First-principles data

We ran r2SCAN meta-GGA on Ca2La3Ge3 [P63/mcm] and found that its net spin moment is 0.00 μ_B/atom. We ran r2SCAN meta-GGA on TlCuMnS3 [P2_1/m, no. 11] and found that its net spin moment is 0.53 μ_B/atom. We ran r2SCAN+U on Li4FeSi2O7 [Cc, no. 9] and found that its net spin moment is 0.29 μ_B/atom. We ran r2SCAN+rVV10 on CeSCl [Pbca] and found that its net spin moment is 0.33 μ_B/atom.